{"compound": "Mg₂Ni₃O₈", "space_group": "#10", "method": "r2SCAN+U", "formation energy from the elements [eV/atom]": -1.40}
{"compound": "Eu2PBr2", "space_group": "P-3m1", "method": "DFT-r2SCAN", "volume [A^3/atom]": 31.7}